According to DFT-PBEsol, Bi substituting for Ir (site 2 of 2) in FeIr3 [P4/mmm] (1 in 24) has a density of electronic states g(E) within roughly 0.4 eV on either side of the Fermi level of 1.087 states/eV per atom, a spin polarization ratio near the Fermi energy of 2.15 % and a maximum site-projected spin moment of 2.473 μB.
According to DFT-PBEsol, the (010) face of monoclinic NaLiZnSe2 [C2/m] (4.0 Å thick film) has a surface formation energy of 0.4 J m⁻².
At the DFT-r2SCAN level, In4Al4N2As5P [Cm] shows an E_f of -0.4 eV/atom.
According to DFT-PBEsol, orthorhombic Ba3MgGe2 [Ibam] has an arithmetic mean of the Voigt and Reuss shear moduli of 14.77 GPa, a Young's modulus (Voigt–Reuss–Hill average) of 37.16 GPa, a Voigt-Reuss-Hill Poisson ratio ν_VRH of 0.258, a speed of sound (longitudinal, polycrystalline) of 3.074 km/s, an isotropic aggregate V_S of 1.755 km/s and an elastic Debye temperature θ_D of 180.0 K.
At the DFT-HSE06 level, a neutral Br vacancy (VBr) (site 2 of 2) in orthorhombic Cs4AuBr3 [Cmmm] (pure-element reservoirs, 32-atom supercell) shows a formation enthalpy of 4.2 eV.
According to DFT-HSE06, tetragonal LaPdGeP [P4/nmm] has a density of electronic states g(E) within roughly 0.4 eV on either side of the Fermi level of 0.378 states/eV per atom.
According to MACE-MPA-0 (machine-learned potential), monoclinic InAl4BP6 [Cm] has an isotropic aggregate V_S of 3.722 km/s and an elastic Debye temperature θ_D of 455.3 K.
At the SevenNet-0 (machine-learned potential) level, an Ag-for-Li substitution (AgLi) in ferroelectric LiNbO3 [R3c] (1-in-8 replacement) shows a substitution energy E_sub of 3.8 eV.